hexagonal Ru (space group P6₃/mmc), randomly placed F atoms on Ru sites, c = 3.1/100 per lattice site
functional: PBEsol
remark: many defects may have changed form on relaxing
typical nearest-neighbor distance d(F–F): 2.74 Å
typical separation of F from its nearest Ru neighbour: 2.19 Å
typical nearest-neighbor distance d(Ru–Ru): 2.60 Å

HfN (space group Fm-3m), randomly placed F atoms on N sites, 2.9 per 100 lattice sites, or 6% of the N sites
functional: PBEsol
typical nearest-neighbor distance d(F–F): 5.22 Å
typical separation of F from its nearest N neighbour: 3.00 Å
typical separation of F from its nearest Hf neighbour: 2.31 Å
typical nearest-neighbor distance d(N–N): 3.15 Å
typical separation of N from its nearest Hf neighbour: 2.23 Å
typical nearest-neighbor distance d(Hf–Hf): 3.07 Å